Computed values

Rh₄Cu [#87]
functional: r2SCAN+SOC
calculated band gap: 0.00 eV

TaMo3S7Te [P3m1], neutral S vacancy (site 1 of 7), 36-atom cell, from the pure elements
functional: optB88-vdW
remark: doubtful: it includes the strain energy of another functional's geometry
formation energy: 3.40 eV

Na2InRhSe4 [P2/m]
functional: DFT (r2SCAN)
energy of mixing from NaRhSe2 and NaInSe2 in the R-3m structure: 19.79 meV/atom

Co₂PtNi₃ [#166], (0001) surface plane, 6.2 Å film
functional: DFT (r2SCAN)
mean distance to the nearest neighbour: 2.482 Å
distance between the film's outermost nuclei: 4.198 Å
shortest distance between two atoms: 2.472 Å

Cd₂Hg₃Se₂TeS₂ [#6]
functional: AM05
remark: doubtful: it includes the strain energy of another functional's geometry
energy of mixing from Cd2Hg3Se2Te3 and Cd2Hg3Se2S3 in the R3m structure: 15.99 meV/atom

AgCuO₂ [#14], (001) surface plane, 9.6 Å film
functional: DFT-PBEsol
work function: 5.44 eV

Mn₆ZnGeN₂ [#123], neutral N-on-Zn antisite, 40-atom cell
functional: HSEsol
net spin moment of the cell: 92.91 μB
largest spin moment on one atom: 3.814 μB

Ni₂Ge [#194], Fe atom occupying a Ni lattice site (11-fold site), 1 in 24
functional: HISS
density of states within about 0.4 eV of the Fermi level: 0.344 states/eV per atom
spin polarisation near the Fermi level: 2.04 %
net spin moment of the cell: 2.32 μB
largest spin moment on one atom: 2.788 μB

TiTa₂Mo₅ [#139], neutral Ti-on-Mo antisite (next to 8 Mo), 32-atom cell, from the pure elements
functional: BEEF-vdW
remark: doubtful: it includes the strain energy of another functional's geometry
formation energy: 0.07 eV

Hf₃Ti₂NbCoSb₂ [#38]
functional: MACE-MPA-0 (machine-learned potential)
volume: 19.2 Å³/atom

Nb6CP2 [C2/m], (110) surface, 12.7 Å film
functional: hybrid DFT (HSE06)
remark: doubtful: it includes the strain energy of another functional's geometry
surface energy: 2.86 J/m2

Mg₅ZnO₆ [#123], neutral Zn-on-Mg antisite (site 1 of 3), 48-atom cell, from the pure elements
functional: MS1
remark: doubtful: it includes the strain energy of another functional's geometry
formation energy: 3.07 eV

δ-Pd₂Al₃, W atom occupying an Al lattice site (6-fold site), 3.7% W
functional: DFT-PBEsol
density of states within about 0.4 eV of the Fermi level: 0.319 states/eV per atom

NaMg2AlSe2S2 [Fmm2]
functional: WC
shear modulus (Hill average): 11.39 GPa
Young's modulus (Hill average): 30.89 GPa
highest zone-centre vibration of the computed cell: 441.0 cm⁻¹
energy of mixing from NaMg2AlS4 and NaMg2AlSe4 in the I-42m structure: 4.298 meV/atom
Poisson's ratio (Hill average): 0.356
longitudinal speed of sound in a polycrystal: 4.331 km/s

TaIr₃ [#166], (0001) surface plane, 17.8 Å film
functional: hybrid DFT (HSE06)
work function: 5.55 eV

NaCl-type MgSe, S atom occupying a Se lattice site, 1 in 27
functional: hybrid DFT (HSE06)
remark: doubtful: it includes the strain energy of another functional's geometry
substitution energy: -0.29 eV